Computed values

HSE run on CaYIr₃Rh (R3m) finished: DOS within ~0.4 eV of EF = 0.543 states/eV per atom, maximum zone-centre phonon frequency ω_max of the modelled cell = 231.5 1/cm, mixing enthalpy with respect to F4̄3m CaYIr₄ and F4̄3m CaYRh₄ = -10.96 meV per atom
r²SCAN run on SrZnOTe (P6₃mc), +0.75% biaxial strain in the (10-10) plane finished: softest optical mode frequency at q = 0 (negative if unstable) = 40.00 1/cm, relative permittivity εr (electronic contribution, averaged over directions) = 5.436, long-wavelength refractive index n∞ averaged over polarisation directions = 2.331